formula  space group  system  functional  remark  result
tetragonal TiV₂  #139  -  PET-MAD-S 1.6 (machine-learned potential)  -  elastic constant C11 152.6 GPa; elastic constant C12 77.96 GPa; elastic constant C13 81.28 GPa; elastic constant C33 186.2 GPa; elastic constant C44 -11.10 GPa
vacancy-ordered double perovskite cesium tellurium bromide  -  neutral Va(Br) center, 36-atom cell, from the pure elements  SevenNet-0 (machine-learned potential)  -  formation energy 0.75 eV
orthorhombic strontium stannate  #63  Si(Sn) center, 1 in 6  HSE06  doubtful: it includes the strain energy of another functional's geometry  substitution energy -1.73 eV
tetragonal Zr₂Ir₂NiCuAl₂  #115  neutral Ni(Al) center, 32-atom cell  r²SCAN  -  mean outward shift of the defect site's first shell of neighbours 0.056 Å; largest shift of a host atom 0.119 Å
rhombohedral BaPdZn₂(112̄0) surface  #160  6.6 Å film  HSE06  -  theoretical band gap 0.00 eV
cubic MgLaCdIn  #216  -  PBE0  -  volume 26.2 Å³/atom
tetragonal CdHg₆ZnSe₈  #111  neutral Se(Hg) center (site 3 of 3), 32-atom cell, from the pure elements  r2SCAN+SOC  doubtful: it includes the strain energy of another functional's geometry  formation energy 1.94 eV
monoclinic NbW₃Mo₆(010) surface  #11  8.9 Å film  HSE06  -  work function 4.68 eV
TiCo2NiSi2  Pmn21  (100) surface, 5.4 Å film  r²SCAN  -  work function 4.60 eV
monoclinic In₃Al₅N₈  #8  neutral Va(In) center (site 3 of 3), 48-atom cell  optPBE-vdW  -  net spin moment of the cell 3.001 μB; largest spin moment on one atom 0.450 μB
rhombohedral MgCd₃STe₃  #160  neutral Va(Cd) center (next to 1 S and 3 Te), 32-atom cell  PBEsol  doubtful  net spin moment of the cell 0.233 μB; largest spin moment on one atom 0.045 μB
TiPtSO3  Cm  -  r²SCAN  -  formation energy -1.52 eV/atom
triclinic Cd₃Hg₂Se₄Te  #1  Ag(Hg) center (next to 2 Se and 2 Te), 1 in 6  PBEsol  -  substitution energy 0.71 eV
B2 ScIr(110) surface  #221  11.3 Å film  r2SCAN+rVV10  -  work function 4.31 eV
monoclinic MgAg₅Ga₆(010) surface  #12  8.8 Å film  LDA  doubtful: it includes the strain energy of another functional's geometry  surface energy 0.93 J/m2
Nb2W2Ge3Si5  Pmm2  neutral Nb vacancy (next to 2 Ge and 8 Si), 24-atom cell, from the pure elements  PBEsol  -  formation energy 3.94 eV
Hf2NbC3  P-3m1  Sc substituting for Nb, 1 in 4  HSE06  -  density of states within about 0.4 eV of the Fermi level 0.149 states/eV per atom
cubic HfMoFe₄  #216  neutral Mo(Hf) center, 24-atom cell  LDA  -  density of states within about 0.4 eV of the Fermi level 1.472 states/eV per atom; spin polarisation near the Fermi level -0.10 %; net spin moment of the cell 12.03 μB; largest spin moment on one atom 1.240 μB
tetragonal WSO₂  #123  -  PBEsol  doubtful: the cell and its end members may not have kept one structure  energy of mixing from WO3 and WS3 in the Pm-3m structure 14.34 meV/atom
NbW5Mo2  C2/m  neutral W vacancy (next to 2 Mo, 1 Nb and 5 W), 24-atom cell  r2SCAN+SOC  -  density of states within about 0.4 eV of the Fermi level 0.533 states/eV per atom
monoclinic NbWMo₂Te₈  #6  -  HSE06+D3(BJ)  -  density of states within about 0.4 eV of the Fermi level 0.242 states/eV per atom
BeCu2Br4  I-42m  (100) surface, 11.2 Å film  HSE06  -  surface energy 0.09 J/m2
cubic Sr₂FeNiO₆  #225  -  OFR2  doubtful  spin polarisation near the Fermi level -22.67 %
KCdBiCl6  P312  -  HSE06  -  theoretical smallest direct gap 4.997 eV